{"formula": "monoclinic Ga2O3", "case": "point defect W_Ga, charge 0, spin 3/2, on the Ga site with 6 O at a mean 2.00 Å, about Cs symmetry, nucleus: Ga with 4 O at 1.83 to 1.87 Å, 3.43 Å from the atom with the most spin, mean of 2 alike", "xc": "r2SCAN on HSE06 geometries", "remark": "the isotropic part lacks core polarization; in a test radical the isotropic part was over 25% off the all-electron value", "⁶⁹Ga isotropic hyperfine coupling [MHz]": 14.9, "axial hyperfine coupling constant b of ⁶⁹Ga (with A∥ = a + 2b) [MHz]": 0.61}
{"formula": "GaN", "case": "Be_i-Fe_Ga complex, charge +1, spin 2, about Cs symmetry, nucleus: Ga with 4 N at 1.92 to 1.96 Å, 3.23 Å from the atom with the most spin", "xc": "PBEsol on HSE06 geometries", "remark": "the isotropic part lacks core polarization", "⁶⁹Ga isotropic hyperfine coupling [MHz]": 18.4, "axial hyperfine coupling constant b of ⁶⁹Ga (with A∥ = a + 2b) [MHz]": 1.37}